Calculated properties

According to PBE+U, Na2O7SrV2 [I4/mmm, No. 139] has a formation enthalpy of -2.41 eV/atom.